compound & system & method & remark & result \\
\hline
pristine α-Al$_2$O$_3$(0001) & surface O atom (bonded to 5 Al; 2.2 Å below the adsorbate-free surface's top heavy atom; one of 3 alike) beside the adsorbed product of the step SiMe3(NMe2) → SiMe3* + NMe2*, adsorbed at an areal density of 0.73/nm² & r2SCAN on r2SCAN+rVV10 geometries & the product may have lower forms & Bader effective charge of oxygen in the ground state -1.70 e; Bader charge on O in the core-hole state, including the charge of the hole -0.99 e; max–min spread in initial-state O 1s chemical shifts among like atoms 0.17 eV \\
HfCp2Cl2 adsorbed on bare Co(0001) & not dissociated, surface concentration 1.19E14 cm-2 & r2SCAN+rVV10 & - & shortest interfacial Hf-Co bond, adsorbate Hf to substrate Co 3.04 Å; shortest interfacial Cl-Co bond, adsorbate Cl to substrate Co 2.40 Å; largest change in Hf-Cl bond length on adsorption 0.281 Å; largest change in Hf-C bond length on adsorption 0.055 Å; largest-magnitude change in C-C bond length on adsorption (signed) -0.016 Å \\